We ran PBEsol on HSE06 geometries on the W-vacancy pair (W_In–v_In) in InGaZnO₄ (indium gallium zinc oxide) (No. 10) (Ga and Zn ordered in rows, charge +2, spin 1, on the In site with 6 O at a mean 2.19 Å and the In site with 6 O at a mean 2.19 Å, about C2 symmetry, nucleus: In with 6 O at 2.13 to 2.21 Å, 2.19 Å from the atom with the most spin) and found that its e²Qq/h of ¹¹⁵In is 162 MHz and its atomic spin population (Voronoi partitioning) is -0.008 electrons.
When a missing O atom (v_O) in bixbyite indium sesquioxide (charge +1, spin 1/2, about C1 symmetry, nucleus: In with 5 O at 2.11 to 2.16 Å, 4.06 Å from the atom with the most spin) is calculated with r2SCAN on HSE06 geometries (remark: probably depends on the cell's size), the e²Qq/h of ¹¹⁵In is 213 MHz and the atomic spin population (Voronoi partitioning) is 0.080 electrons.